Formula, Case, Theory, Remark, Result
"InGaZnO4 (amorphous, quench rate = 3 K/ps)", "O atom (bonded to 1 In and 2 Ga; 3.38 Å from the defect) at an O vacancy holding one H (charge -1; as H on metal; the missing O was bonded to 1 In, 1 Ga and 2 Zn; nearest metals Ga at 1.7 Å, Zn at 1.9 Å, In at 2.4 Å, Zn at 2.5 Å and Ga at 3.5 Å)", r2SCAN meta-GGA, "not checked against measurements; a learned potential made the glass; it may ionize in a larger cell; metals trap two of the electrons, and in HSE06 such forms are almost never as stable as charge +1; without the cell's charged background, about 0.2 eV higher per unit of positive charge; with the core hole its sign may differ", initial-state chemical shift of the O 1s binding energy from its mean in the defect-free film 0.01 eV; initial-state oxygen 1s core-electron binding energy minus that of the same atom without the defect -0.05 eV
α-cristobalite SiO2(101) slab with single (Q3) silanols at a coverage of 4.9 nm⁻², "Cl atom (in C3H7ClSi; bonded to Si; accepting an H bond from O) of the adsorbed product of the step O-Si(nPr)Cl2* + H → O-Si(nPr)Cl* + HCl (earlier: Si(nPr)Cl3 binds at O-H and loses Cl as HCl), coverage = 0.61/nm2", HSE06 ΔSCF on r2SCAN+rVV10 geometries, not checked against measurements; the product may have lower forms, core-level Cl 2p3/2 binding-energy shift (relative to Cl bonded to Si in gaseous Si(nPr)Cl3) -0.71 eV